Calculations on SnTc2O8 (P-3) with vdW-DF3-opt2 yield a mass density of 3.60 g/cm³ and a decomposition energy ΔEd (compound minus competing phases) of 114 meV per atom.